Computed values

RuCoPdSi6 [I4mm], +2.4% biaxial strain in the (110) plane by PBE → lattice parameter a 3.824 Å, c-axis length 18.41 Å, density ρ 5.374 g cm⁻³, average nearest-neighbor distance 2.396 Å, minimum first-shell coordination distance d_min of Ru 2.453 Å, distance from ruthenium to the furthest atom in its first coordination sphere 2.491 Å
monoclinic OPTa [P2_1/c, monoclinic] by PBE → average DOS within approximately ±0.4 eV of the Fermi level 0.352 states/eV per atom